SnZnBa₂ (Imm2) was studied in r2SCAN+SOC (remark: doubtful), where its N(E) within ~0.2 eV of EF equals 0.729 states/eV per atom.

Mg₆GeO₈ (Fm3̄m) (+0.8% biaxial strain in the (001) plane) was studied in PBEsol, where its CBM effective mass equals 0.35 mₑ.

Within vdW-DF3-opt2, CdZnTe2 (Pna21) (-3.6% uniaxial strain along [001]) is found to have a calculated bandgap energy of 0.82 eV.

Within r2SCAN, AlGaN2 (P3m1) (+1.2% uniaxial strain along [11-20]) is found to have a CBM effective mass of 0.25 mₑ.

VFe5Al2 (R-3m) was studied in HSE06 (remark: doubtful: it includes the strain energy of another functional's geometry), where its enthalpy of formation equals 0.22 eV/atom.

Al₃CuPtIr (Pmm2) was studied in LAK (remark: doubtful: it includes the strain energy of another functional's geometry), where its enthalpy of formation equals -0.21 eV/atom.

Within PBEsol, Co₂W₅CrMo₄ (C2/m) is found to have a Debye temperature from elastic constants of 350.2 K.

Within PET-OMat-S (machine-learned potential), NbV4Ir (F-43m) (remark: without LO-TO splitting) is found to have a top zone-centre optical mode of 413 cm⁻¹.

Co₅Fe₃ (Pmm2) (on the lattice of Ir3Co5) was studied in PBEsol, where its average nearest-neighbor distance ⟨dNN⟩ equals 2.463 Å and its average Fe-site bond length (12 nearest neighbors) equals 2.583 Å.

NiCsF₃ (Pm3̄m) was studied in PBEsol+DMFT (remark: not the ground state), where its calculated bandgap energy equals 7.30 eV.

Fe₃MnHf₄ (P4/mmm) was studied in PBEsol, where its N(E) within ~0.2 eV of EF equals 0.616 states/eV per atom and its highest spin moment of any atom equals 0.000 μ_B.

BaPb (P-1) (on the lattice of BaGa) was studied in HSE06, where its N(E) within ~0.2 eV of EF equals 0.408 states/eV per atom.

Pt₃CoFe₂ (Cmmm) (at 10 GPa) was studied in PBEsol+DMFT, where its calculated bandgap energy equals 0.00 eV.

Ta₂Si₃ (C2/m) was studied in optB88-vdW, where its N(E) within ~0.2 eV of EF equals 0.223 states/eV per atom.

Within AM05, Co₂ZrSb (P6₃/mmc) is found to have an enthalpy of formation of -0.48 eV/atom.

BiSbOTe₂ (Cmc2₁) was studied in MACE-MPA-0+D3(BJ) (machine-learned potential), where its cell volume per atom equals 26.9 Å³/atom.